Simulation summary

At the r²SCAN+rVV10 level, Sr2GaTeSe5 [Cmc2_1, orthorhombic] shows a volume of 27 Å³/atom. At the DFT-HSE06 level, Li2CeVO4 [I-4m2, tetragonal] shows a calculated least direct gap of 2.10 eV. At the DFT-r2SCAN level, Cs2Ce4Cu4S9 [C2/m, monoclinic] shows a band centre from the Fermi level (filled shells, Cu 3d) of -2.71 eV, an electrons per atom (filled shells, S 3p) of 4.8 and a band centre from the Fermi level (filled shells, S 3p) of -3.80 eV. At the DFT-r2SCAN level, IrGaAl4 [I4_1/amd, tetragonal] shows a unscreened plasma energy of free electrons of 5.53 eV, a least unscreened plasma energy over polarisations of 5.42 eV, a lowest plasmon of 16.67 eV, a plasmonic quality −ε1/ε2 at 633 nm of 0.14, a sunlight absorbed by an opaque piece of 36 % and a daylight through a 10 nm film of 39 %. At the DFT-r2SCAN level, Sr2NiIr3Sn4 [P-4m2, tetragonal] shows a resistivity times mean free path along worst axis of 48.6 ×10⁻¹⁶ Ω m². According to DFT-r2SCAN, Sc2PTe [P6_3/mmc, hexagonal] has a plasma frequency of 3.33 eV, a rms Fermi velocity of 4.30 ×10⁵ m/s, a resistivity times mean free path of 19.5 ×10⁻¹⁶ Ω m², a lowest plasma frequency of 0.91 eV, a highest plasma frequency of 4.03 eV and a resistivity times mean free path along best axis of 13.4 ×10⁻¹⁶ Ω m². At the DFT-r2SCAN level, Ba2Y2Ge4O13 [C2/c, monoclinic] shows an electrons per atom (filled shells, Ge 4p) of 1.0, a band centre from the valence band top (filled shells, Ge 4p) of -3.64 eV, an electrons per atom (filled shells, O 2p) of 5.1 and a band centre from the valence band top (filled shells, O 2p) of -1.91 eV. According to DFT-r2SCAN, Mg3Ir2Al [Fd-3m, cubic] has a volume of 17 Å³/atom. At the DFT-r2SCAN level, LiNpTi2O8 [C2/m, monoclinic] shows a field gradient Vzz (Ti) of -4.69 ×10²¹ V/m², a field gradient's asymmetry (Ti) of 0.99, a quadrupole coupling size (Ti) of 28.0 MHz and a highest NQR line (Ti) of 5.37 MHz. At the DFT-r2SCAN level, W3Ru [Pm-3n, cubic] shows an elastic constant (C11) of 615 GPa, an elastic constant (C12) of 173 GPa and an elastic constant (C44) of 102 GPa. According to DFT-r2SCAN, LiPdF4 [P2_1/c, monoclinic] has a hole mass (along b) of 9.6 m_e and a hole mass (at 8° from c) of 23 m_e. At the DFT-r2SCAN level, La2Rh2Zn3 [C2/m] shows a nearest neighbours (Rh–Zn) of 2.55 Å and a nearest neighbours (La–Rh) of 2.79 Å. According to DFT-HSE06, C5H6N6S4 [P-1, triclinic] has a calculated band gap of 3.4 eV. At the DFT-r2SCAN level, Sr2Mg4Au3Zn [P-4m2, tetragonal] shows a states at the Fermi level of 0.49 per eV per atom. According to DFT-HSE06, RbInI2 [R-3m, rhombohedral] has a calculated band gap of 3.2 eV. According to r²SCAN + SOC, VPt9Sn2 [P4/mmm, tetragonal] has an orbital moments (spins along c, V) of 0.047 μB and an orbital moments (spins along a, V) of 0.056 μB.